Simulation summary

At the r2SCAN+rVV10 with HSE06 band edges level, P6_3/mmc Ti2AlN(0001)/Pna2_1 ZnCl2(110) (remark: this method failed a lab check: a barrier's change between two metals on one substrate) shows a Schottky barrier height for electrons of 1.35 eV and a Schottky barrier height for holes of 4.21 eV.
According to r2SCAN+rVV10, P6_3/mmc Ti(0001) on P6_3/mmc Al5C3N(0001) has a shortest distance across the interface of 2.26 Å and an interface dipole of 1.42 eV.
At the r2SCAN+rVV10 level, Fddd TiSi2(001) on Fm-3m CaS(100) (remark: this method failed a lab check: work of separation) shows an interfacial work of separation of 1.04 J/m².
According to r2SCAN+rVV10, the Tl(0001)/ML TiS3 junction has an energy per unit area to separate the interface into unrelaxed slabs of 0.568 J/m², an interlayer spacing at the contact of 3.06 Å, a WF of the contact of 3.61 eV and a vacuum level change (sheet-covered minus bare surface) of 1.32 eV.